First-principles data

* rhombohedral barium titanate(123̄2) slab [R3m]: DFT (r2SCAN) surface energy 1.06 J/m2
* Cu₃Ta₄O₁₂(101̄1) slab [R3c]: DFT (r2SCAN) (remark: perhaps lowered by a distortion) surface energy 1.03 J/m2
* CdZn₂F₆(211) slab [Pbcn]: DFT (r2SCAN) surface energy 0.62 J/m2
* molybdenum diboride(101̄0) slab [P6₃/mmc]: DFT (r2SCAN) surface energy 2.86 J/m2
* Pt3Al [Pm-3m], (221) surface: DFT (r2SCAN) surface energy 1.97 J/m2
* ε-nickel nitride(112̄2) slab, no spin: DFT (r2SCAN) surface energy 1.84 J/m2
* BeZnSi2As4 [I-4], (102) surface: DFT (r2SCAN) surface energy 0.91 J/m2
* molybdenum dinitride(210) slab [Fd3̄m]: r2SCAN+rVV10 (remark: may be polar) surface energy 1.17 J/m2
* ScW₂AlB₄(101̄4) slab [P6₃/mmc]: DFT (r2SCAN) surface energy 2.57 J/m2
* rhombohedral tricalcium silicate(112̄0) slab [R3m]: DFT (r2SCAN) surface energy 1.37 J/m2
* SrLaAlTiO6 [P4bm], (211) surface: DFT (r2SCAN) surface energy 1.50 J/m2
* Ta5WCrC5 [P4/nmm], (110) surface: DFT (r2SCAN) surface energy 1.95 J/m2
* CoFeN [P4mm], (210) surface: DFT (r2SCAN) surface energy 1.44 J/m2
* HfZr₄N₄(001) slab [I4/m]: DFT (r2SCAN) surface energy 1.55 J/m2
* Sb₂SeBr₄(011) slab [P1]: r2SCAN+rVV10 surface energy 0.23 J/m2
* TaMo₅N₉(023) slab [Cm]: DFT (r2SCAN) surface energy 2.04 J/m2